Simulation summary

Task: estimate the HISS result for the (1 0 0) Nb2Rh5Pt5 surface in C2/m, #12 (slab thickness = 10.4 Å).
Answer: D(E) averaged from about 0.2 eV below to about 0.2 eV above EF 0.694 states/eV per atom